When CsPbNpCl6 (space group Imma, no. 74) is calculated with r²SCAN+U, the mean Bader charge (Cs) is 0.94 e, the mean Bader charge (Pb) is 1.36 e, the mean Bader charge (Np) is 2.12 e and the mean Bader charge (Cl) is -0.74 e. When FeNi9In2 (space group P4/mmm, no. 123) is calculated with DFT-r2SCAN, the mean Bader charge (Fe) is 0.52 e, the mean Bader charge (Ni) is -0.18 e and the mean Bader charge (In) is 0.53 e. We ran DFT-r2SCAN on Ti9Zn2Ga (space group P4/mmm, no. 123) and found that its mean Bader charge (Ti) is 0.54 e, its mean Bader charge (Zn) is -1.59 e and its mean Bader charge (Ga) is -1.72 e. When Ag2Cu2AsO6 (space group C2/m, no. 12) is calculated with r²SCAN+U, the mean Bader charge (Ag) is 0.76 e, the mean Bader charge (Cu) is 1.24 e, the mean Bader charge (As) is 2.79 e and the mean Bader charge (O) is -1.13 e. We ran DFT-r2SCAN on Pd2In (space group C2/m, no. 12) and found that its mean Bader charge (Pd) is -0.37 e and its mean Bader charge (In) is 0.75 e. We ran DFT-r2SCAN on BaAu6Sb2 (space group P4/mmm, no. 123) and found that its mean Bader charge (Ba) is 1.38 e, its mean Bader charge (Au) is -0.23 e and its mean Bader charge (Sb) is 0.01 e. We ran r²SCAN+rVV10 on BaY2Se4 (space group Cmcm, no. 63) and found that its mean Bader charge (Ba) is 1.45 e, its mean Bader charge (Y) is 1.97 e and its mean Bader charge (Se) is -1.35 e. When LaCuSi2 (space group Cmcm, no. 63) is calculated with DFT-r2SCAN, the mean Bader charge (La) is 1.48 e, the mean Bader charge (Cu) is -0.45 e and the mean Bader charge (Si) is -0.51 e. We ran r²SCAN+U on Ba2TiMoO6 (space group I4/mmm) and found that its mean Bader charge (Ba) is 1.58 e, its mean Bader charge (Ti) is 2.35 e, its mean Bader charge (Mo) is 2.33 e and its mean Bader charge (O) is -1.31 e. When RuTa3S8 (space group Imm2, no. 44) is calculated with r²SCAN+rVV10, the mean Bader charge (Ru) is 0.63 e, the mean Bader charge (Ta) is 1.88 e and the mean Bader charge (S) is -0.78 e. We ran r²SCAN+rVV10 on C14H10CuN2O8 (space group P-1, no. 2) and found that its mean Bader charge (N) is -1.37 e, its mean Bader charge (H) is 0.24 e, its mean Bader charge (Cu) is 1.20 e, its mean Bader charge (C) is 0.64 e and its mean Bader charge (O) is -1.23 e. We ran r²SCAN+U on Rb3PuBr7 (space group Cm, no. 8) and found that its mean Bader charge (Rb) is 0.88 e, its mean Bader charge (Pu) is 2.11 e and its mean Bader charge (Br) is -0.68 e. We ran DFT-r2SCAN on Mg2Pt2Zn3 (space group C2/m, no. 12) and found that its mean Bader charge (Mg) is 1.60 e, its mean Bader charge (Pt) is -1.80 e and its mean Bader charge (Zn) is 0.13 e. We ran r²SCAN+rVV10 on LaBi3 (space group I4/mmm, no. 139) and found that its mean Bader charge (La) is 1.42 e and its mean Bader charge (Bi) is -0.47 e. We ran DFT-r2SCAN on ScNi2B2 (space group C2/c) and found that its mean Bader charge (Sc) is 1.69 e, its mean Bader charge (Ni) is -0.34 e and its mean Bader charge (B) is -0.51 e. When Zr2Mo (space group Cmcm) is calculated with DFT-r2SCAN, the mean Bader charge (Zr) is 0.72 e and the mean Bader charge (Mo) is -1.45 e. When C18H15Cl3CoN2 (space group P-1, no. 2) is calculated with r²SCAN+rVV10, the mean Bader charge (N) is -1.35 e, the mean Bader charge (H) is 0.13 e, the mean Bader charge (Co) is 1.17 e, the mean Bader charge (C) is 0.09 e and the mean Bader charge (Cl) is -0.69 e. When Ca2Ag2F7 (space group C2/m, no. 12) is calculated with DFT-r2SCAN, the mean Bader charge (Ag) is 1.03 e, the mean Bader charge (Ca) is 1.68 e and the mean Bader charge (F) is -0.77 e. When Cu3Co4ZrO12 (space group Immm, no. 71) is calculated with r²SCAN+U, the mean Bader charge (Cu) is 1.26 e, the mean Bader charge (Co) is 1.57 e, the mean Bader charge (Zr) is 2.65 e and the mean Bader charge (O) is -1.06 e. When MgAl4 (space group Immm, no. 71) is calculated with DFT-r2SCAN, the mean Bader charge (Mg) is 1.50 e and the mean Bader charge (Al) is -0.37 e. We ran r²SCAN+rVV10 on C7H8OS2 (space group Pca21, no. 29) and found that its mean Bader charge (C) is -0.05 e, its mean Bader charge (H) is 0.07 e, its mean Bader charge (O) is -1.31 e and its mean Bader charge (S) is 0.56 e. When Sr3Sb2O (space group Cmcm) is calculated with r²SCAN+rVV10, the mean Bader charge (Sr) is 1.43 e, the mean Bader charge (Sb) is -1.39 e and the mean Bader charge (O) is -1.51 e. When YAgAuSi2 (space group I-4m2, no. 119) is calculated with DFT-r2SCAN, the mean Bader charge (Y) is 1.75 e, the mean Bader charge (Ag) is -0.31 e, the mean Bader charge (Au) is -1.01 e and the mean Bader charge (Si) is -0.21 e. When Sr6PtP2N (space group P21/c, no. 14) is calculated with r²SCAN+rVV10, the mean Bader charge (Sr) is 1.34 e, the mean Bader charge (Pt) is -1.93 e, the mean Bader charge (P) is -2.06 e and the mean Bader charge (N) is -2.02 e. When Ta5Mo4Zn (space group P4/mmm, no. 123) is calculated with DFT-r2SCAN, the mean Bader charge (Ta) is 0.60 e, the mean Bader charge (Mo) is -0.58 e and the mean Bader charge (Zn) is -0.68 e. When Cs5LiAs2 (space group P63/mmc) is calculated with r²SCAN+rVV10, the mean Bader charge (Cs) is 0.64 e, the mean Bader charge (Li) is 0.84 e and the mean Bader charge (As) is -2.02 e. When ordered CuIn0.5Al0.5SeS (space group C2, no. 5) is calculated with DFT-r2SCAN, the mean Bader charge (Cu) is 0.48 e, the mean Bader charge (In) is 1.22 e, the mean Bader charge (Al) is 2.26 e, the mean Bader charge (Se) is -1.05 e and the mean Bader charge (S) is -1.18 e. We ran DFT-r2SCAN on PrCoGa (space group Pnma, no. 62) and found that its mean Bader charge (Pr) is 1.24 e, its mean Bader charge (Co) is -0.59 e and its mean Bader charge (Ga) is -0.65 e. We ran r²SCAN+rVV10 on C7H8Cl3N4ORe (space group P-1, no. 2) and found that its mean Bader charge (Re) is 2.22 e, its mean Bader charge (C) is 0.37 e, its mean Bader charge (O) is -0.75 e, its mean Bader charge (N) is -0.85 e, its mean Bader charge (H) is 0.14 e and its mean Bader charge (Cl) is -0.61 e. When Ba3SrNb2O9 (space group P63/mmc, no. 194) is calculated with DFT-r2SCAN, the mean Bader charge (Ba) is 1.61 e, the mean Bader charge (Sr) is 1.62 e, the mean Bader charge (Nb) is 2.77 e and the mean Bader charge (O) is -1.33 e. We ran DFT-r2SCAN on CsCl-type YCd and found that its mean Bader charge (Y) is 1.51 e and its mean Bader charge (Cd) is -1.51 e. When ordered MoSe0.5S1.5 (space group P-6m2, no. 187) is calculated with r²SCAN+rVV10, the mean Bader charge (Mo) is 1.25 e, the mean Bader charge (Se) is -0.50 e and the mean Bader charge (S) is -0.66 e.